clean Si(001)-2×1, reaction NH3(g) → NH2* + H* (dissociative adsorption) at neighbouring atoms of two dimers in one row (bare Ge and bare Ge), 2.36 nm² cell by r²SCAN+rVV10 (remark: this method missed its lab check on barriers; a state with two lone dangling bonds may have a lower, spin-polarized form; the adsorbed state is at another site) -> forward reaction barrier from the adsorbed state 1.64 eV
hydroxylated α-Al2O3(0001), with 15.3 bridging OH per nm², reaction O-H* + AlMe2(OiPr) → O-AlMe(OiPr)* + CH4 (first ligand exchange), 1.37 nm² cell by HSE06-D3(BJ)//r²SCAN+rVV10 (remark: r2SCAN+rVV10 missed its lab check on barriers) -> forward reaction barrier from the adsorbed state 0.83 eV, ETS relative to separated reactants -1.50 eV, reverse barrier from the adsorbed products 1.40 eV
amorphous MoO3 with 4.1 OH per nm² (a model of molybdenum's native oxide), reaction C3H9OSi* + H2 → C3H10OSi + H* at a full inhibitor layer of (dimethylamino)trimethylsilane (bound by SiMe3(NMe2) + H* → SiC3H9* + C2H7N; 2.7 per nm²), 1.46 nm² cell by HSE06-D3(BJ)//r²SCAN+rVV10 (remark: r2SCAN+rVV10 missed its lab check on layers' densities and losses; a higher saddle may lie on the way; one patch of a glass that a learned potential made) -> transition-state energy relative to the adsorbed state 1.04 eV, ETS relative to the separated reactants 1.04 eV
hydroxylated α-cristobalite SiO₂(101) with 4.9 single silanols per nm², reaction O-SiMe3* + MoO2Cl2 → O-MoO2Cl* + SiMe3Cl (inhibitor's displacement; following O-H* + SiMe3(NMe2) → O-SiMe3* + HNMe2; the grafted Si is bonded to one O of the surface), 1.63 nm² simulation cell by RPBE//r²SCAN+rVV10 (remark: not checked against measurements) -> forward reaction barrier from the adsorbed state 2.58 eV, ETS relative to separated reactants 2.93 eV, reverse barrier from the adsorbed products 2.25 eV, effective energy barrier including the desorption step (largest climb from any state to any later state) 2.93 eV
bare W(110), reaction MoO2Cl2 → MoOCl2* + O* (dissociative adsorption), 1.13 nm² cell by rev-vdW-DF2//r²SCAN+rVV10 (remark: r2SCAN+rVV10 missed its lab check on barriers; a barrierless path may exist; a higher saddle may lie on the way; a lower path may exist; a structure isn't fully relaxed; the saddle covers only a later part of the step) -> Ea from the start of the path 0.03 eV, ETS relative to separated reactants -4.66 eV, energy barrier of the reverse step 0.15 eV
otherwise adsorbate-free Si(001)-(2×1), reaction SiH3* → SiH2* + H* (decomposition of an adsorbed fragment; the group's H moves to a surface Si atom that is three or more bonds from its site, and its Si atom bonds to a surface Si atom that is two bonds from its site) at the two atoms of one dimer (Si-SiH3 and Si-H), 2.36 nm² simulation cell by r²SCAN+rVV10 (remark: this method missed its lab check on barriers; a bare dimer is flat rather than buckled in some state; a spin crossing wasn't calculated) -> activation energy barrier (Ea) 0.93 eV, energy barrier of the reverse step 1.64 eV
clean Mo(110), reaction SiMe3Cl → C3H8ClSi* + H* (by C-H scission; SiMe3Cl = chlorotrimethylsilane), 1.12 nm² periodic slab model by optB88-vdW//r²SCAN+rVV10 (remark: r2SCAN+rVV10 missed its lab check on barriers) -> transition-state energy relative to the adsorbed state 0.68 eV, ETS relative to the separated reactants -0.08 eV
hydroxylated hexagonal La₂O₃(0001) (10.0 OH/nm²), reaction O-H* + SiMe3(NMe2) → O-SiMe3* + HNMe2 (SiMe3(NMe2) = (dimethylamino)trimethylsilane), 1.20 nm² periodic slab model by optB88-vdW//r²SCAN+rVV10 (remark: r2SCAN+rVV10 missed its lab check on barriers; the slab has a lower form; the surface has many forms, and lower ones may exist) -> transition-state energy relative to the adsorbed state 1.10 eV, ETS relative to the separated reactants 0.22 eV
a-HfO₂ (6.7 OH/nm²), reaction O-H* + Hf(OtBu)4 → O-Hf(OtBu)3* + tBuOH (Hf(OtBu)4 = tetrakis(tert-butoxo)hafnium), 2.39 nm² periodic slab model by r²SCAN+rVV10 (remark: this method missed its lab check on barriers; one patch of a glass that a learned potential made) -> transition-state energy relative to the adsorbed state 0.43 eV, ETS relative to the separated reactants -2.08 eV
otherwise hydrogen-terminated silicon (001)-(2×1) with one tin atom just below the adsorption site, reaction Cl* + H* → HCl(g) (recombinative desorption) at neighbouring atoms of two dimers in one row (Si-Cl and Si-H), 2.36 nm² simulation cell by rev-vdW-DF2//r²SCAN+rVV10 (remark: r2SCAN+rVV10 missed its lab check on barriers; a lower path may exist) -> activation energy barrier (Ea) 2.72 eV, reverse barrier from the adsorbed products -0.08 eV, effective energy barrier including the desorption step (largest climb from any state to any later state) 3.08 eV
H/Ge(110) at a coverage of one H on every top-layer Ge atom, etch step (*Ge)(*GeH)GeF2 + HF(g) → (*Ge)GeF3 + *GeH2 (HF breaking the Ge-Ge chain bond; once the site has reacted with 1 HF), lateral cell size: 1.36 nm² by HSE06-D3(BJ)//r²SCAN+rVV10 (remark: r2SCAN+rVV10 missed its lab check on barriers) -> ΔE‡ relative to the adsorbed reactants 1.75 eV, TS energy relative to isolated reactants 1.43 eV, Ea (reverse) 1.23 eV
bare TiN(100), reaction [C5H4N]* + Mo(PhEt)2 → [C5H4N]Mo(PhEt)* + PhEt (Mo(PhEt)2 = bis(ethylbenzene)molybdenum) at a full inhibitor layer of pyridine (bound by pyridine → C5H4N* + ½ H2; 4.5 per nm²), 1.78 nm² cell by optB88-vdW//r²SCAN+rVV10 (remark: not checked against measurements; from a constrained structure, not a true saddle; its electronic state is in doubt) -> transition-state energy relative to the adsorbed state 6.07 eV
amorphous Si₃N₄ with 4.3 NH₂ and 4.3 NH per 100 Å² of surface, reaction N-H* + IMe → N* and (IMe·H)* (IMe = 1,3-dimethylimidazol-2-ylidene), 1.16 nm² periodic slab model by optB88-vdW//r²SCAN+rVV10 (remark: r2SCAN+rVV10 missed its lab check on barriers; its edge-sharing tetrahedra may be unusually reactive; one patch of a glass that a learned potential made; the slab has a lower form) -> transition-state energy relative to the adsorbed state 0.46 eV, ETS relative to the separated reactants -0.61 eV
clean Ru(0001), reaction Si(nBu)(OH)3 → Si(nBu)(OH)2* + OH* (Si(nBu)(OH)3 = butyltrihydroxysilane), 1.01 nm² periodic slab model by optB88-vdW//r²SCAN+rVV10 (remark: r2SCAN+rVV10 missed its lab check on barriers) -> transition-state energy relative to the adsorbed state 0.35 eV, ETS relative to the separated reactants -1.08 eV
hydroxylated m-ZrO₂(-111) with 4.5 bridging OH groups per nm², reaction O-Zr(NEtMe)3* + H2O → O-Zr(NEtMe)2(OH)* + HNEtMe (co-reactant's ligand exchange; following O-H* + Zr(NEtMe)4 → O-Zr(NEtMe)3* + HNEtMe; the grafted Zr is bonded to two O of the surface), 1.33 nm² simulation cell by ωB97M-V//r²SCAN+rVV10 (remark: r2SCAN+rVV10 missed its lab check on barriers; the barrier may be largely the molecule's release from another site) -> forward reaction barrier from the adsorbed state 1.12 eV, ETS relative to separated reactants -0.10 eV, reverse barrier from the adsorbed products 0.79 eV
a-Hf₂Si₂O₅N₂, reaction Si-N + HF → Si-F + H-N of one molecule with one Si-N bond, single representative site, d(Si–N) = 1.7 Å, attacked Si coordination: 2 O + 2 N, leaving N coordination: 3 Si, ∠Si–N–Si = 122° and 123° to the breaking bond by PBE0-D3(BJ) on r²SCAN+rVV10 geometries (remark: barely checked against measurements; a learned potential made the glass; other bonds change too; probably about 0.2 eV too low, to judge by coupled cluster on molecules; the search is unsure in glasses with a metal; includes the molecule's move from another atom, where it may react more easily; the attacked bond doesn't fully break; a higher saddle may lie on the way) -> barrier to reaction from the molecule's energetically most favourable state beside the bond 1.75 eV
a-TiO₂ (4.1 OH/nm²), reaction O-H* + Ru(PhEt)(Et-chd) → O-Ru(Et-chd)(PhEt·H)* (Ru(PhEt)(Et-chd) = (1-ethyl-1,4-cyclohexadiene)(ethylbenzene)ruthenium), 1.46 nm² periodic slab model by optB88-vdW//r²SCAN+rVV10 (remark: r2SCAN+rVV10 missed its lab check on barriers; a higher saddle may lie on the way; a lower path may exist; crowded by its periodic images; one patch of a glass that a learned potential made; the saddle covers only part of the step) -> transition-state energy relative to the adsorbed state 1.15 eV
clean Cu(111), reaction acetone → C3H5O* + H* (by C-H scission), 0.88 nm² periodic slab model by RPBE//r²SCAN+rVV10 (remark: r2SCAN+rVV10 missed its lab check on barriers) -> transition-state energy relative to the adsorbed state 1.38 eV, ETS relative to the separated reactants 1.70 eV